DFT results

Q: What does TPSS give for NbTaAl<sub>2</sub>O<sub>8</sub> [Pnc2, no. 30] (at 12 GPa) (remark: doubtful)?
A: The CBM effective mass is 0.99 mₑ.